DFT results

Task: estimate the r²SCAN result for Cs2SrZn2Se3S (Cm).
Answer: mean distance from Se to its nearest neighbour 2.440 Å and mean distance from S to its nearest neighbour 2.408 Å

Q: What does r²SCAN give for Ba3SrHf2Se4S4 (P1)?
A: The mean distance from Se to its nearest neighbour is 2.524 Å.

Task: estimate the r2SCAN+D3(BJ) result for SbSeS (Cm).
Answer: mean distance from Se to its nearest neighbour 2.405 Å and mean distance from S to its nearest neighbour 2.346 Å

Task: estimate the r²SCAN result for Li2AgPSe2S2 (Fmm2).
Answer: mean distance from Se to its nearest neighbour 2.215 Å